DFT results

According to hybrid DFT (HSE06), Ba2Mg3ZnP4 in P-3m1 has a HSE06 volume deformation potential of the minimum direct band gap of 0.57 eV.
According to HSE06 under pressure (with r2SCAN's cells and pressures), trigonal As₂CaCu₂Mg in P-3m1 has a HSE06 volume deformation potential of the minimum direct band gap of -5.58 eV.
According to HSE06 under pressure (with PBEsol's cells and pressures), LuSc3C3 in R3c has a HSE06 volume deformation potential of the minimum direct band gap of 3.92 eV.
According to HSE06 under pressure (with r2SCAN+rVV10's cells and pressures), monoclinic Br₆Cs₂ErGa in P2₁/c (remark: 4f levels left out) has a HSE06 volume deformation potential of the minimum direct band gap of 4.64 eV.